compound, theory, remark, "distance from Ta to the nearest H atom, charge state q = 0 [Å]", "q_Bader(Ta), charge state 0 [e]", "distance from H to the nearest Ta atom, charge state q = 0 [Å]", "q_Bader(H), charge state 0 [e]", "distance from Ta to the nearest H atom, charge state q = -1 [Å]", "q_Bader(Ta), charge state -1 [e]"
Ta_Mo–H_ad complex in free-standing monolayer 2H-MoTe₂, hybrid DFT (HSE06), "the same atoms are lower as another defect; such sites, shapes and spins missed their lab check", 1.83, 1.30, 1.83, -0.25, 1.86, 1.31